revPBE predicts that Cu₃AgCl₄ (space group P4̄3m, #215) has a volume of 22.7 Å^3/atom.